Q: What does HSE06 hybrid DFT give for neutral $\mathrm{V_{O}}$ (2-fold site) in trigonal Cs1 Fe1 O8 S2 in #147 (36-atom cell) (remark: not the ground state)?
A: The mean outward relaxation of the nearest neighbours around the defect is -0.282 Å and the greatest distance moved by any host atom is 0.453 Å.

Task: estimate the HSE06 hybrid DFT result for the (11$\bar{2}$0) surface plane of rhombohedral Ag1 O1 Se1 Y1 in #166 (7.9 Å film).
Answer: surface energy per unit area 0.46 J m⁻²

Task: estimate the r2SCAN meta-GGA result for tetragonal Pt14 Rh1 W1 in #123.
Answer: unit-cell edge length a 5.578 Å and cell parameter along the c axis 7.811 Å

Task: estimate the HSE06 hybrid DFT result for monoclinic K1 P1 Se5 Ti1 in #12.
Answer: calculated bandgap 1.79 eV

Q: What does DFT (PBEsol) give for the (110) surface plane of tetragonal Al4 Ir1 Ni1 Ru4 in #99 (4.1 Å film)?
A: The calculated bandgap is 0.00 eV.

Task: estimate the HSE06 hybrid DFT result for the (110) surface of Nb2VAu in P4/mmm (6.8 Å film).
Answer: electronic density of states near the Fermi level (within about 0.2 eV) 0.514 states/eV per atom

Task: estimate the PET-MAD-S 1.6 (machine-learned potential) result for the (100) surface plane of orthorhombic Au1 Cu3 In1 in #74 (8.2 Å film).
Answer: surface energy per unit area 1.23 J m⁻²

Q: What does r2SCAN meta-GGA give for $\mathrm{S_{P}}$ (site 2 of 2) in orthorhombic F1 La4 P3 in #65 (1 in 12) (remark: doubtful: the cell may not be fully relaxed)?
A: The unit-cell edge length a is 8.344 Å, the length of lattice vector b is 11.74 Å, the cell parameter along the c axis is 4.193 Å, the average bond length at the dopant site (6 nearest neighbors) is 2.964 Å and the change in cell volume per atom is -0.672 %.

Q: What does vdW-DF-cx give for a neutral Si-on-V antisite in MgVSiO5 in Cc (32-atom cell, from the pure elements) (remark: doubtful: it includes the strain energy of another functional's geometry)?
A: The defect formation enthalpy ΔH$_{f}$ is -0.35 eV.

Task: estimate the SevenNet-l3i5 (machine-learned potential) result for Sc2Pd5PtSi in Cm.
Answer: modulus of rigidity (Hill average) 25.12 GPa, VRH-averaged elastic modulus E 70.94 GPa, ω$_{max}$(Γ) of the simulation cell 417.8 cm-1, Hill-averaged Poisson ratio 0.412, polycrystalline longitudinal sound velocity 4.252 km s⁻¹ and aggregate shear-wave velocity V$_{S}$ 1.647 km s⁻¹

In experiments on bulk ZrSi (B27, Pnma), the band gap is 0 eV (metallic, no gap).
Q: What does HISS give for the (100) surface plane of CrB-type ZrSi (7.5 Å film)?
A: The calculated bandgap is 0.00 eV.

Q: What does r2SCAN meta-GGA give for orthorhombic Fe1 Ge1 Mn1 in #59?
A: The unit-cell edge length a is 3.143 Å, the length of lattice vector b is 3.878 Å, the cell parameter along the c axis is 6.581 Å, the ρ$_{calc}$ is 7.593 g/cm3, the average nearest-neighbour interatomic distance is 2.454 Å and the closest atom–atom distance is 2.439 Å.

Task: estimate the MACE-MPA-0 (machine-learned potential) result for a neutral Pd-on-Y antisite in YPdSn in P31m (27-atom cell, from the pure elements).
Answer: defect formation enthalpy ΔH$_{f}$ 2.20 eV

Task: estimate the DSH result for rhombohedral Ba2 La1 O6 Ta1 in #148.
Answer: calculated largest E$_{g}$ near the Fermi energy 6.204 eV and calculated gap between the highest occupied and lowest unoccupied levels 6.204 eV

Q: What does HSE06 hybrid DFT give for $\mathrm{N_{Ge}}$ in hexagonal-diamond Ge in #194 (1 in 48)?
A: The calculated gap between the highest occupied and lowest unoccupied levels is 0.000 eV.

Q: What does r2SCAN meta-GGA give for the (001) surface plane of orthorhombic Ga6 Mg5 Zn1 in #71 (6.3 Å film)?
A: The electronic density of states near the Fermi level (within about 0.2 eV) is 0.432 states/eV per atom.